DFT results

Within r2SCAN meta-GGA, an O atom (neighbours Ga at 1.85 Å (which has 3 O), Ga at 1.87 Å (5 O), Zn at 1.90 Å (4 O); 2.91 Å from the defect) at interstitial H (charge -1; as H on metal; nearest metals Ga at 1.5 Å, In at 3.0 Å, Ga at 3.2 Å, Ga at 3.4 Å and Ga at 3.5 Å) in amorphous InGaZnO4 of low density (4.75 g/cm³) (remark: such values missed their lab check; a learned potential made the glass; usually not the lowest form at this charge) is found to have a quadrupole coupling C_Q of ¹⁷O of 6.14 MHz and a field-gradient asymmetry η of 0.22. Si_Sc at the (111) APB in scandium trialuminide [Pm-3m, cubic] (one half-crystal displaced by 1/2[1-10] relative to the other) was studied in PBEsol on rescaled r²SCAN geometries (VASP) (remark: not checked against measurements; the reference site may not be converged), where its segregation energy (on the site nearest the fault plane, negative if bound) equals -0.936 eV. Within ωB97M-V/SMD//B3LYP-D4, the aqueous cleavage of the Ge-H bond of Ge(GeH3)2F-H (a cluster model of germanium) by OH⁻ (3 further explicit waters, etchant at 1 mol/L, associative path) (remark: this method missed its lab check) is found to have an electronic energy of the reactant complex relative to the separated reactants of -28.7 kJ/mol, an electronic energy of the first transition state relative to the separated reactants (Ge-O forms and 2 H transfers) of -19.9 kJ/mol, an electronic energy of the first intermediate relative to the separated reactants (adduct) of -76.4 kJ/mol, an electronic energy of the second intermediate relative to the separated reactants (with the bond broken and a new group on the center) of 27.0 kJ/mol, an electronic energy of the third transition state relative to the separated reactants (H transfer) of 36.7 kJ/mol and an electronic energy of the product complex relative to the separated reactants of -70.9 kJ/mol. Randomly placed Mo vacancies in Al8Mo3 [C2/m] (6.1 per 100 lattice sites, or 22% of the Mo sites) was studied in LDA on PBEsol geometries, where its density of states at the Fermi level equals 0.25 states/(eV atom). Within r2SCAN meta-GGA, interstitial Co in 4H-SiC [P63mc] (net spin 2 μB at charge +1 and 1 μB at charge 0, in a metastable form at charge +1) (remark: one charge is never the lowest (negative U); such values missed their lab check) is found to have a relaxation energy (charge +1, from the geometry of charge 0) of 0.41 eV, a Huang Rhys factor (charge +1, from the geometry of charge 0) of 12, an effective phonon energy (charge +1, along the +1/0 configuration coordinate) of 30 meV, a relaxation energy (charge 0, from the geometry of charge +1) of 0.43 eV, a Huang Rhys factor (charge 0, from the geometry of charge +1) of 12 and an effective phonon energy (charge 0, along the +1/0 configuration coordinate) of 31 meV. An O atom (bonded to 3 In and 1 Zn; 3.16 Å from the defect) at an O vacancy holding one H (charge -1; as H on metal; the missing O was bonded to 4 Zn; nearest metals Zn at 1.5 Å, Zn at 1.7 Å, In at 2.1 Å, Zn at 2.7 Å and Zn at 3.3 Å) in a-InGaZnO (In:Ga:Zn = 1:1:4) was studied in r2SCAN meta-GGA (remark: such values missed their lab check; a learned potential made the glass; it may ionize in a larger cell; metals trap two of the electrons, and in HSE06 such forms are almost never as stable as charge +1), where its quadrupole coupling C_Q of ¹⁷O equals 2.45 MHz and its field-gradient asymmetry η equals 0.53. Within RPBE + transition-state theory with a kT/h prefactor, an oxygen vacancy close to the Si(001)–SiO2 interface in structural model 2 (1.4 Å into the Si from interface 1, total charge 0, reaction: Si-Si + H2O → Si-OH + H-Si) (remark: one path at one site in one model; may include a change elsewhere in the stack; not checked against measurements) is found to have a log10 of the zero-point-corrected forward rate per second (at 125 °C) of -1.4, a log10 of the zero-point-corrected forward rate per second (at 400 °C) of 4.7, a log10 of the zero-point-corrected reverse rate per second (at 125 °C) of -1.9 and a log10 of the zero-point-corrected reverse rate per second (at 400 °C) of 4.4. a vacancy of Cl in free-standing monolayer ZrNCl (β) was studied in HSE06 hybrid DFT (remark: such sites, shapes and spins missed their lab check), where its net spin moment (charge +1) equals 0.0 μB. Within scalar-relativistic r²SCAN, a neutral Kr atom interacting with a neutral Lu atom in vacuum (lowest-energy electronic solution found) is found to have a highest occupied orbital energy (0.8 Å apart) of -3.43 eV, a highest occupied orbital energy (0.9 Å apart) of -3.55 eV, a highest occupied orbital energy (1 Å apart) of -3.85 eV, a highest occupied orbital energy (1.1 Å apart) of -3.34 eV, a highest occupied orbital energy (1.2 Å apart) of -3.89 eV and a highest occupied orbital energy (1.3 Å apart) of -3.52 eV. Arsenic-site oxygen in cubic boron arsenide (q = -1, spin moment 2 μB, O relaxed off-site, defect density 1e20 cm⁻³, without phonon-carrier scattering) was studied in HSE06 (partly with r²SCAN force constants) + T-matrix and Boltzmann transport (remark: the same calculation in r2SCAN missed its lab check on dopants that give free carriers; leaves out scattering by the defect's spin or reorientation; from a small supercell, whose images affect the defect strongly), where its lattice thermal conductivity at 200 K equals 164 W/(m K), its lattice thermal conductivity at 400 K equals 100 W/(m K) and its lattice thermal conductivity at 600 K equals 80.3 W/(m K). the reaction Mo(CH2CHCH2)Cp(CO)2* → Mo(cyclo[CCHCHCHCH])(CH2CHCH2)(CO)2* + H* on Mo(110) precovered with 11.4 H per nm² (1.75 nm² cell) was studied in harmonic transition-state theory on RPBE//rev-vdW-DF2 (remark: an adsorbed state may be short-lived; may be too fast, as any rise to the separated fragments isn't counted), where its log10 of the forward rate constant in s⁻¹ (200 °C) equals -7.1, its log10 of the forward rate constant in s⁻¹ (300 °C) equals -3.6 and its log10 of the forward rate constant in s⁻¹ (400 °C) equals -1.2. Within DFT-LDA, ZrO2 + 6.25 at.% Y (cation basis), orthorhombic Pbca, antipolar, with 1.56% of O sites empty to balance the dopant charge (in-plane cell vectors of the polar phase's (111) plane scaled by -2% biaxial strain, own orientation of lowest energy, one special quasi-random Zr30Y2O63 cell) (remark: not checked against measurements) is found to have an energy relative to the polar Pca21 film of -8.9 meV per formula unit. Within r²SCAN+rVV10, the tetragonal (P42/nmc) phase of ZrO2 doped with Er on 6.25% of cation sites, with 1.56% of the O sites vacant for charge compensation (in-plane cell vectors of the polar phase's (001) plane scaled by +2% biaxial strain, own orientation of lowest energy, one special quasi-random Zr30Er2O63 cell) (remark: the tetragonal cell is distorted, and is tetragonal only on average) is found to have a density of 5.974 g/cm³ and an effective polar phonon frequency of 224 cm-1. Within ωB97M-V/SMD//B3LYP-D4, the aqueous reaction CH3COOH + Si(OH)3(OB(OH)2) → B(OH)2(OC(O)(CH3)) + Si(OH)4 (un-ionized molecules at 1 M in pure water, without explicit solvation) (remark: checked against only a few measurements) is found to have a Gibbs energy of reaction at 25 °C of 19.8 kJ/mol and an electronic energy of reaction of 22.1 kJ/mol. Within GGA-PBEsol, rutile TiO2 ((100) film, strain ratio ε/ε_coherent = 50% on MoO2, SG C2) (remark: not checked against measurements; its symmetry isn't settled) is found to have a lowest zone-center optical phonon (24-atom cell, no LO-TO splitting) of 3 cm-1 and a highest zone-center optical phonon (24-atom cell, no LO-TO splitting) of 794 cm-1. 2H-WS2 (P63/mmc) with a substitutional N_S density of 5.7×10²⁰ cm⁻³ (1.56% of the S sublattice) (layered bulk, neutral dopants in a periodic supercell, undoped r2SCAN+rVV10 lattice parameters, without SOC) was studied in TASK on r²SCAN+rVV10 geometries (remark: not checked against measurements), where its shift of the valence band edge on doping (aligned at the host's cores) equals 0.148 eV, its spectral weight kept by the valence band edge equals 86 %, its share of the valence band edge on N equals 4.1 %, its shift of the conduction band edge on doping (aligned at the host's cores) equals 0.047 eV, its spectral weight kept by the conduction band edge equals 95 % and its share of the conduction band edge on N equals 0.2 %.